Calculated properties

According to ωB97M-V//ωB97X-D3(BJ), gaseous BH2(CO) (name: carbonyldihydridoboron) has a B(2p) character of the hole left by vertical ionisation of 41 %, a C(2p) character of the hole left by vertical ionisation of 27 %, an O(2p) character of the hole left by vertical ionisation of 22 %, a share of the vertical-ionization hole orbital not accounted for by the isolated atoms' occupied shells of 9 % and a root-mean-square radius of the orbital emptied on vertical ionisation of 1.5 Å.
According to ωB97M-V//ωB97X-D3(BJ), gaseous BH2(OH2) (name: aquadihydridoboron) has a B(2p) character of the hole left by vertical ionisation of 78 %, a B(2s) character of the hole left by vertical ionisation of 9 %, an O(2p) character of the hole left by vertical ionisation of 4 %, a share of the vertical-ionization hole orbital not accounted for by the isolated atoms' occupied shells of 7 % and a root-mean-square radius of the orbital emptied on vertical ionisation of 1.5 Å.